Calculated properties

The (112) surface of ScAlO3 perovskite (Pnma) (against: SiC) was studied in r²SCAN, where its semilocal ionisation potential IP = E_vac − EV equals 7.62 eV and its EA (semi-local DFT) equals 2.43 eV.
Within r²SCAN, tetragonal Ba₃SrCaO(O₂)₄(001) (P4/nmm) is found to have a semilocal ionisation potential IP = E_vac − EV of 4.65 eV and an EA (semi-local DFT) of 1.75 eV.
Within r²SCAN, the (010) surface of YAlO3 (Pnma) (remark: about 0.3 eV less on a face of like energy) is found to have a semilocal ionisation potential IP = E_vac − EV of 7.05 eV and an EA (semi-local DFT) of 0.80 eV.
Within r²SCAN, triclinic Hg₃Ga₂Sn₆I₁₄Br₂Cl₈(001) (P1̄) is found to have a semilocal ionisation potential IP = E_vac − EV of 7.45 eV and an EA (semi-local DFT) of 4.94 eV.
Within r2SCAN+rVV10, the (110) surface of NaTl2Cd(PO4)3 (C2/c) is found to have a semilocal ionisation potential IP = E_vac − EV of 7.46 eV and an EA (semi-local DFT) of 5.27 eV.
cubic SnI₄(210) (Pa3̄) was studied in r2SCAN+rVV10, where its semilocal ionisation potential IP = E_vac − EV equals 6.42 eV and its EA (semi-local DFT) equals 4.25 eV.
The (11-20) surface of InAlWO6 (P321) was studied in r2SCAN+rVV10 (remark: from the mean of two faces 0.6 eV apart; about 0.8 eV more on a face of like energy), where its semilocal ionisation potential IP = E_vac − EV equals 7.06 eV and its EA (semi-local DFT) equals 3.91 eV.
The (100) surface of Hg3ZnF4 (P21/c) was studied in r2SCAN+rVV10, where its semilocal ionisation potential IP = E_vac − EV equals 6.60 eV and its EA (semi-local DFT) equals 5.22 eV.
Within r²SCAN, monoclinic Ca₂YGa₃HfSi₂O₁₄(100) (C2) (against: SiC) is found to have a semilocal ionisation potential IP = E_vac − EV of 7.31 eV and an EA (semi-local DFT) of 2.57 eV.
Within r²SCAN, the (100) surface of RaSi2O5 (Pnma) is found to have a semilocal ionisation potential IP = E_vac − EV of 5.10 eV and an EA (semi-local DFT) of -0.09 eV.
The (100) surface of Pb4O3Br2 (Pbam) (against: water) was studied in r2SCAN+rVV10, where its semilocal ionisation potential IP = E_vac − EV equals 5.79 eV and its EA (semi-local DFT) equals 3.75 eV.
triclinic PbP₂O₇(001) (P1̄) was studied in r2SCAN+rVV10, where its semilocal ionisation potential IP = E_vac − EV equals 8.72 eV and its EA (semi-local DFT) equals 5.79 eV.